Q: What does DFT-HSE06 give for the Cu interstitial in ceria (CeO2) (remark: a lower state may be missing; this method missed its lab check on levels)?
A: The free-to-bound emission linewidth at room temperature (electron capture in charge state +2) is 0.63 eV.

Task: estimate the DD-RSH-CAM result for Fe on Ga's site in zinc-blende GaP (space group F-43m) (remark: this method missed its lab check on levels).
Answer: free-to-bound emission linewidth at room temperature (electron capture in charge state 0) 0.21 eV